First-principles data

* KLiSe [P4/nmm], +1.5% biaxial strain in the (110) plane, other dimensions held: DFT-HSE06 calculated minimum direct energy gap 3.540 eV
* alpha-GeTe [R3m], -1.6% biaxial strain in the (0001) plane: DFT-r2SCAN electron effective mass m* 0.17 m₀